Calculated properties

With PET-MAD-S 1.6 (machine-learned potential), we obtain for LaIn2Al2 [I4/mmm] (remark: without LO-TO splitting) a highest zone-center phonon frequency of 247 cm⁻¹.